Computed values

formula & space group & case & theory & remark & largest atomic spin magnetic moment [Bohr magnetons] \\
\hline
VS$_{2}$N$_{3}$Br$_{2}$ & P$\bar{1}$, No. 2 & neutral antisite S on the N sublattice (S$_{N}$) (site 2 of 3), 32 atoms per supercell & HSE06+D3(BJ) & doubtful: differences from other cells or methods may come from unequal k-meshes, smearings or other settings & 1.061 \\